First-principles data

15R-ZnS by r2SCAN+D3(BJ) (remark: doubtful: it includes the strain energy of another functional's geometry) => energy relative to the P3m1 phase 0.69 meV per atom
PbHgSe$_{2}$ (R$\bar{3}$m) by RPA@r2SCAN => energy relative to the P3m1 phase 39.97 meV per atom
MgS (P6$_{3}$mc), started as P63mc by DFT (LDA) (remark: doubtful: it includes the strain energy of another functional's geometry) => energy relative to the P3m1 phase -1.68 meV per atom
ordered Si$_{0.5}$Sn$_{0.5}$ (Pm$\bar{3}$m) by PET-OMat-S (machine-learned potential) => energy relative to the P3m1 phase 341.4 meV per atom